{"formula": "Mg3Zn2Ga9", "sg": "Immm", "xc": "r²SCAN", "absorption of a small sphere in water (400 to 700 nm) [μm²/μm³]": 5.9, "absorption of a small sphere in water (700 to 1350 nm) [μm²/μm³]": 2.6}
{"formula": "orthorhombic Ag5Au6In", "sg": "Immm, No. 71", "xc": "r²SCAN", "absorption of a small sphere in water (400 to 700 nm) [μm²/μm³]": 31, "absorption of a small sphere in water (700 to 1350 nm) [μm²/μm³]": 1.0}
{"formula": "Ti2FeRh", "sg": "P4/mmm", "xc": "r²SCAN", "absorption of a small sphere in water (400 to 700 nm) [μm²/μm³]": 11, "absorption of a small sphere in water (700 to 1350 nm) [μm²/μm³]": 4.7}
{"formula": "monoclinic Zr2Zn2Ga", "sg": "C2/m, No. 12", "xc": "r²SCAN", "absorption of a small sphere in water (400 to 700 nm) [μm²/μm³]": 16, "absorption of a small sphere in water (700 to 1350 nm) [μm²/μm³]": 6.0}
{"formula": "cubic LaAu4Sb", "sg": "F-43m, No. 216", "xc": "r²SCAN", "absorption of a small sphere in water (400 to 700 nm) [μm²/μm³]": 12, "absorption of a small sphere in water (700 to 1350 nm) [μm²/μm³]": 3.4}
{"formula": "rhombohedral Ba3Mg7Al2", "sg": "R-3m, No. 166", "xc": "r²SCAN", "absorption of a small sphere in water (400 to 700 nm) [μm²/μm³]": 19, "absorption of a small sphere in water (700 to 1350 nm) [μm²/μm³]": 5.4}
{"formula": "tetragonal Y2AgAu4Al3", "sg": "P-4m2, No. 115", "xc": "r²SCAN", "absorption of a small sphere in water (400 to 700 nm) [μm²/μm³]": 30, "absorption of a small sphere in water (700 to 1350 nm) [μm²/μm³]": 3.9}
{"formula": "tetragonal Ni5GaAl4", "sg": "P4/mmm, No. 123", "xc": "r²SCAN", "absorption of a small sphere in water (400 to 700 nm) [μm²/μm³]": 20, "absorption of a small sphere in water (700 to 1350 nm) [μm²/μm³]": 10}
{"formula": "tetragonal LiSc3Ru2", "sg": "P4/mmm, No. 123", "xc": "r²SCAN", "absorption of a small sphere in water (400 to 700 nm) [μm²/μm³]": 18, "absorption of a small sphere in water (700 to 1350 nm) [μm²/μm³]": 7.6}
{"formula": "tetragonal Hf2CrIn", "sg": "P4/mmm, No. 123", "xc": "r²SCAN", "absorption of a small sphere in water (400 to 700 nm) [μm²/μm³]": 8.0, "absorption of a small sphere in water (700 to 1350 nm) [μm²/μm³]": 4.0}
{"formula": "orthorhombic Ca3Ni2Ga9", "sg": "Immm, No. 71", "xc": "r²SCAN", "absorption of a small sphere in water (400 to 700 nm) [μm²/μm³]": 14, "absorption of a small sphere in water (700 to 1350 nm) [μm²/μm³]": 4.3}
{"formula": "V3Rh7", "sg": "C2/m", "xc": "r²SCAN", "absorption of a small sphere in water (400 to 700 nm) [μm²/μm³]": 6.0, "absorption of a small sphere in water (700 to 1350 nm) [μm²/μm³]": 2.1}
{"formula": "Ca2Pt3GaAl4", "sg": "P-4m2", "xc": "r²SCAN", "absorption of a small sphere in water (400 to 700 nm) [μm²/μm³]": 27, "absorption of a small sphere in water (700 to 1350 nm) [μm²/μm³]": 4.1}
{"formula": "rhombohedral La6NiIr2Pt", "sg": "R3, No. 146", "xc": "r²SCAN", "absorption of a small sphere in water (400 to 700 nm) [μm²/μm³]": 16, "absorption of a small sphere in water (700 to 1350 nm) [μm²/μm³]": 6.3}
{"formula": "In2Ga2Al", "sg": "P4/mbm", "xc": "r²SCAN", "absorption of a small sphere in water (400 to 700 nm) [μm²/μm³]": 3.9, "absorption of a small sphere in water (700 to 1350 nm) [μm²/μm³]": 0.97}
{"formula": "orthorhombic LaMgIrZn2", "sg": "Imm2, No. 44", "xc": "r²SCAN", "absorption of a small sphere in water (400 to 700 nm) [μm²/μm³]": 17, "absorption of a small sphere in water (700 to 1350 nm) [μm²/μm³]": 4.6}
{"formula": "hexagonal LaZnGe", "sg": "P-6m2, No. 187", "xc": "r²SCAN", "absorption of a small sphere in water (400 to 700 nm) [μm²/μm³]": 13, "absorption of a small sphere in water (700 to 1350 nm) [μm²/μm³]": 3.3}
{"formula": "tetragonal Sc3Sn", "sg": "I4/mmm, No. 139", "xc": "r²SCAN", "absorption of a small sphere in water (400 to 700 nm) [μm²/μm³]": 19, "absorption of a small sphere in water (700 to 1350 nm) [μm²/μm³]": 6.1}
{"formula": "Ca2Pd3ZnGe4", "sg": "P-4m2", "xc": "r²SCAN", "absorption of a small sphere in water (400 to 700 nm) [μm²/μm³]": 31, "absorption of a small sphere in water (700 to 1350 nm) [μm²/μm³]": 4.8}
{"formula": "hexagonal BaIr2Al9", "sg": "P6/mmm, No. 191", "xc": "r²SCAN", "absorption of a small sphere in water (400 to 700 nm) [μm²/μm³]": 9.7, "absorption of a small sphere in water (700 to 1350 nm) [μm²/μm³]": 3.1}
{"formula": "orthorhombic Ba4RhO", "sg": "Cmcm, No. 63", "xc": "r²SCAN", "absorption of a small sphere in water (400 to 700 nm) [μm²/μm³]": 29, "absorption of a small sphere in water (700 to 1350 nm) [μm²/μm³]": 9.9}
{"formula": "orthorhombic Mg2Pd3Ag3", "sg": "Pmmm, No. 47", "xc": "r²SCAN", "absorption of a small sphere in water (400 to 700 nm) [μm²/μm³]": 23, "absorption of a small sphere in water (700 to 1350 nm) [μm²/μm³]": 4.4}
{"formula": "hexagonal Y3Mg3AuAl2", "sg": "P-62m, No. 189", "xc": "r²SCAN", "absorption of a small sphere in water (400 to 700 nm) [μm²/μm³]": 22, "absorption of a small sphere in water (700 to 1350 nm) [μm²/μm³]": 5.1}
{"formula": "orthorhombic Sm2Tl", "sg": "Pmmn, No. 59", "xc": "r²SCAN", "absorption of a small sphere in water (400 to 700 nm) [μm²/μm³]": 16, "absorption of a small sphere in water (700 to 1350 nm) [μm²/μm³]": 5.2}
{"formula": "monoclinic YAg2SnCl8", "sg": "P2/m, No. 10", "xc": "r²SCAN+rVV10", "absorption of a small sphere in water (400 to 700 nm) [μm²/μm³]": 2.2, "absorption of a small sphere in water (700 to 1350 nm) [μm²/μm³]": 5.5}
{"formula": "monoclinic La3Rh4Zn7", "sg": "C2/m, No. 12", "xc": "r²SCAN", "absorption of a small sphere in water (400 to 700 nm) [μm²/μm³]": 16, "absorption of a small sphere in water (700 to 1350 nm) [μm²/μm³]": 5.0}
{"formula": "hexagonal PdCu6Zn", "sg": "P-6m2, No. 187", "xc": "r²SCAN", "absorption of a small sphere in water (400 to 700 nm) [μm²/μm³]": 21, "absorption of a small sphere in water (700 to 1350 nm) [μm²/μm³]": 3.7}
{"formula": "orthorhombic Zr4RhN2", "sg": "Cmcm, No. 63", "xc": "r²SCAN", "absorption of a small sphere in water (400 to 700 nm) [μm²/μm³]": 18, "absorption of a small sphere in water (700 to 1350 nm) [μm²/μm³]": 4.5}
{"formula": "rhombohedral CaHf4Se8", "sg": "R-3m, No. 166", "xc": "r²SCAN+rVV10", "absorption of a small sphere in water (400 to 700 nm) [μm²/μm³]": 11, "absorption of a small sphere in water (700 to 1350 nm) [μm²/μm³]": 12}
{"formula": "tetragonal Zr4RuIr3", "sg": "I4/mmm, No. 139", "xc": "r²SCAN", "absorption of a small sphere in water (400 to 700 nm) [μm²/μm³]": 14, "absorption of a small sphere in water (700 to 1350 nm) [μm²/μm³]": 5.5}
{"formula": "cubic CaLaMgAl", "sg": "F-43m, No. 216", "xc": "r²SCAN", "absorption of a small sphere in water (400 to 700 nm) [μm²/μm³]": 20, "absorption of a small sphere in water (700 to 1350 nm) [μm²/μm³]": 5.7}
{"formula": "orthorhombic Hf2Ir3Pt3", "sg": "Pmmm, No. 47", "xc": "r²SCAN", "absorption of a small sphere in water (400 to 700 nm) [μm²/μm³]": 7.6, "absorption of a small sphere in water (700 to 1350 nm) [μm²/μm³]": 4.8}